{"compound": "reaction Ru(Me-amd)2(CO)2(g) + 10 N2O(g) → Ru(s) + 6 CO2(g) + 4 HCN(g) + 7 H2(g) + 10 N2(g)", "system": "Me-amd: N,N'-dimethylacetamidinate", "method": "CCSD(T) with measured sublimation enthalpies", "heat of reaction at 298 K (ΔH) [eV]": -25.08}
{"compound": "reaction Ir(EtCp)(cod)(g) + 2 chd(g) → Ir(s) + cyclo[C(CHCH3)CHCHCHCH](g) + 10/3 C6H6(g) + 9/2 H2(g)", "system": "chd: 1,3-cyclohexadiene, cod: 1,5-cyclooctadiene", "method": "ωB97M(2) with measured sublimation enthalpies", "remark": "the same calculation in ωB97M-V missed its lab check", "heat of reaction at 298 K (ΔH) [eV]": 1.88}
{"compound": "decomposition of MoI4(g) into Mo(s) and 2 I2(g)", "method": "ωB97M-V with measured sublimation enthalpies", "remark": "this method missed its lab check", "heat of reaction at 298 K (ΔH) [eV]": 0.02}
{"compound": "reaction Rh(acac)(cod)(g) + 3/2 CH3CH(CH3)OH(g) → Rh(s) + 3/2 CH3C(CH3)O(g) + CH2CO(g) + 5 C2H4(g) + CO(g)", "system": "acac: acetylacetonate, cod: 1,5-cyclooctadiene", "method": "CCSD(T) with measured sublimation enthalpies", "heat of reaction at 298 K (ΔH) [eV]": 4.80}
{"compound": "reaction Mo(PF3)6(gas) + 2 SiH2I2(gas) ⟶ MoSi2(solid) + 6 PF3(gas) + 4 HI(gas)", "method": "ωB97M(2) with measured sublimation enthalpies and rev-vdW-DF2's formation energy of the solid", "remark": "the same calculation in ωB97M-V missed its lab check", "heat of reaction at 298 K (ΔH) [eV]": 3.83}
{"compound": "the reaction 8/3 Ti(CH3)Cl3(g) + 10/3 Al(CH3)3(g) → TiAl2(s) + 5/3 TiCl4(g) + 4/3 Al(CH3)2Cl(g) + 10 CH3(g)", "method": "ωB97M(2) with measured sublimation enthalpies and rev-vdW-DF2's formation energy of the solid", "remark": "the same calculation in ωB97M-V missed its lab check", "heat of reaction at 298 K (ΔH) [eV]": 15.76}
{"compound": "the reaction 1/2 [NiCl2]2(g) + 1/2 Si3H8(g) → NiSi(s) + 1/2 SiCl4(g) + 2 H2(g)", "method": "ωB97M(2) with measured sublimation enthalpies and rev-vdW-DF2's formation energy of the solid", "remark": "the same calculation in ωB97M-V missed its lab check", "heat of reaction at 298 K (ΔH) [eV]": -3.31}
{"compound": "reaction TiI4(g) + 4 SiHCl3(g) + 2 H2(g) → TiSi2(s) + 2 SiCl4(g) + 4 HCl(g) + 4 HI(g)", "method": "ωB97M-V with measured sublimation enthalpies and rev-vdW-DF2's formation energy of the solid", "remark": "this method missed its lab check", "heat of reaction at 298 K (ΔH) [eV]": 4.40}
{"compound": "the reaction Nb(N(CH3)2)5(g) + 2/3 Si3H8(g) → NbSi2(s) + 5 CH3NCH2(g) + 31/6 H2(g)", "method": "CCSD(T) with measured sublimation enthalpies and rev-vdW-DF2's formation energy of the solid", "heat of reaction at 298 K (ΔH) [eV]": 3.08}
{"compound": "the reaction Co(CO)4(g) + SiH2Cl2(g) → CoSi(s) + 4 CO(g) + 2 HCl(g)", "method": "ωB97M-V with measured sublimation enthalpies and rev-vdW-DF2's formation energy of the solid", "remark": "this method missed its lab check", "heat of reaction at 298 K (ΔH) [eV]": 0.27}
{"compound": "the reaction Ti(N(CH3)2)3Cp(g) + 1/2 [AlCl3]2(g) + 7/2 H2(g) → TiAl(s) + CpH(g) + 3 HN(CH3)2(g) + 3 HCl(g)", "method": "CCSD(T) with measured sublimation enthalpies and rev-vdW-DF2's formation energy of the solid", "heat of reaction at 298 K (ΔH) [eV]": 5.49}
{"compound": "reaction TaCl5(g) + 9 SiH3Cl(g) → TaSi2(s) + 7 SiH2Cl2(g) + 13/2 H2(g)", "method": "ωB97M-V with measured sublimation enthalpies and rev-vdW-DF2's formation energy of the solid", "remark": "this method missed its lab check", "heat of reaction at 298 K (ΔH) [eV]": -2.85}